Calculated properties

product complex for the gas-phase protonolysis reaction Rh(OH)2F4 + H2O → Rh(OH)3F3 + HF, quartet state by ωB97X-D3(BJ) -> r_H–F (bond formed during the reaction) 0.96 angstrom, Mayer bond order of the H–F bond formed in the reaction 0.87
gas-phase InF3 + SiH2Cl2 silylation product complex before separation into In(SiHCl2)F2 and HF, spin-zero state by ωB97X-D3(BJ) -> r_H–F (bond formed during the reaction) 1.00 angstrom, Mayer bond order of the H–F bond formed in the reaction 0.76
intermediate complex in the gas-phase protolytic reaction between PtF6 and CH3CH2OH forming Pt(CH3CH2O)F5 and HF, triplet, whose only reacting bonds are the old Pt-F and the new H-F by ωB97X-D3(BJ) -> r_H–F (bond formed during the reaction) 0.95 angstrom, Mayer bond order of the H–F bond formed in the reaction 0.89